DFT results

* the reaction N2H4* → 2 NH2* on Mo(110) precovered with 2.7 N(CH3)2 per nm², 1.12 nm² cell: rev-vdW-DF2 (remark: this method missed its lab check on clean surfaces' barriers) forward barrier E_a,fwd, referenced to the adsorbed reactant 0.17 eV, activation barrier for the back reaction starting from separately adsorbed products 3.13 eV, TS energy shift, covered minus clean surface, gas-referenced 0.26 eV
* conversion of adsorbed Ir(acac)3 into adsorbed Ir(acac)2 plus adsorbed acac on Ir(111) covered beforehand with 1.9 acac per nm², 1.61 nm² cell, acac: acetylacetonate: optB88-vdW//rev-vdW-DF2 (remark: the same calculation in rev-vdW-DF2 missed its lab check on clean surfaces' barriers; an adsorbed state may be short-lived; the barrier may be too high, as the path starts above the reactants' lowest state; DFT didn't follow the whole path) forward barrier E_a,fwd, referenced to the adsorbed reactant 2.18 eV
* BH3* → BH2* + H*, Ru(0001), 3.1 Me-amd nm⁻² precoverage, 1.59 nm² cell, Me-amd: N,N'-dimethylacetamidinate: optB88-vdW//rev-vdW-DF2 (remark: the same calculation in rev-vdW-DF2 missed its lab check on clean surfaces' barriers) forward barrier E_a,fwd, referenced to the adsorbed reactant 0.20 eV, activation barrier for the back reaction starting from separately adsorbed products 0.18 eV
* the reaction Cu(C2H5)* → Cu* + C2H5* on Al/Cu-terminated θ-CuAl2(101): optB88-vdW//rev-vdW-DF2 (remark: the same calculation in rev-vdW-DF2 missed its lab check; the top lies below the separated reactants or products) forward barrier E_a,fwd, referenced to the adsorbed reactant -0.01 eV
* SiF3N(CH3)2* → N(CH3)2* + SiF3* on the Si/Ti-terminated C54-TiSi2(131) surface, indexed with a < b < c: r²SCAN+rVV10//rev-vdW-DF2 (remark: the same calculation in rev-vdW-DF2 missed its lab check; DFT didn't follow the whole path) forward barrier E_a,fwd, referenced to the adsorbed reactant 0.28 eV, transition-state energy relative to the gas-phase reactant -0.94 eV
* CH2C* → CHC* + H* on Rh(100): rev-vdW-DF2 (remark: this method missed its lab check) forward barrier E_a,fwd, referenced to the adsorbed reactant 0.50 eV
* the reaction Si2Cl6* → SiCl2SiCl3* + Cl* on Ni/Si-terminated NiSi(111) precovered with 1.7 CH2CHCH2 per nm², 1.16 nm² cell: rev-vdW-DF2 (remark: this method missed its lab check on clean surfaces' barriers) forward barrier E_a,fwd, referenced to the adsorbed reactant 0.66 eV, transition-state energy relative to the gas-phase reactant 0.04 eV, TS energy shift, covered minus clean surface, gas-referenced 0.16 eV
* the reaction CCCC* → CCC* + C* on Al/Ru-terminated RuAl(110): optB88-vdW//rev-vdW-DF2 (remark: the same calculation in rev-vdW-DF2 missed its lab check) forward barrier E_a,fwd, referenced to the adsorbed reactant 1.31 eV